- 1T-SnSe₂, isolated sheet, 5 layers thick: PBE+D3(BJ) hole mass (harmonic mean over directions) 1.147 m_e
- trigonal Y₃AlIn₂N₆ (space group P3m1): DFT-PBE hole mass (harmonic mean over directions) 2.308 m_e
- rhombohedral InGaSeTe (space group R3m), isolated sheet, layer number N = 1: PBE+D3(BJ) hole mass (harmonic mean over directions) 0.203 m_e
- rhombohedral ordered InTe₀.₅Se₀.₅ (space group R3m), isolated sheet, 2 layers thick: DFT (LDA) hole mass (harmonic mean over directions) 1.510 m_e
- cubic Ca₆N₂BiSb (space group Fm3̄m): DFT-PBE hole mass (harmonic mean over directions) 0.139 m_e, shear modulus (Hill average) 47.98 GPa, Young's modulus (Hill average) 112.0 GPa, highest zone-centre vibration of the computed cell 401.4 cm⁻¹, energy of mixing from Ca3NBi and Ca3NSb in the Pm-3m structure 0.818 meV/atom, Poisson's ratio (Hill average) 0.167
- orthorhombic TlPbI₃ (space group Cmcm): AM05 hole mass (harmonic mean over directions) 0.634 m_e
- SnGeSi2O8 (space group P1): PBE+D3(BJ) (remark: doubtful) hole mass (harmonic mean over directions) 3.514 m_e
- Mo₂SeSTe₂, isolated sheet: DFT-PBEsol hole mass (harmonic mean over directions) 1.813 m_e